formula	system	method	remark	result
hydroxylated (101) surface of α-cristobalite SiO₂, 4.9 OH nm⁻², all single silanols	reaction O-AlMe2* + O3 → O-AlMe(OOOMe)* (oxidant's insertion; following O-H* + AlMe3 → O-AlMe2* + CH4; the grafted Al is bonded to one O and one OH of the surface), 1.63 nm² cell	r2SCAN+rVV10	not checked against measurements; the surface has already gained unpaired spins	E_ads of the unreacted molecule (negative = bound) -0.91 eV
Ge(111) with a single hydrogen atom chemisorbed on each first-layer germanium atom	etch step (*Ge)GeH2Cl + HCl(g) → *GeH + GeH2Cl2(g) (HCl breaking the last Ge-Ge back bond), 1.25 nm² cell	HSE06-D3(BJ)//r2SCAN+rVV10	not checked against measurements	adsorption energy ΔE_ads of the unreacted species (more negative = more strongly bound) -0.27 eV; ΔE_rxn with reactants and products at infinite separation 0.17 eV; reaction energy from separated reactants to adsorbed products -0.18 eV; E_des of the gaseous product 0.35 eV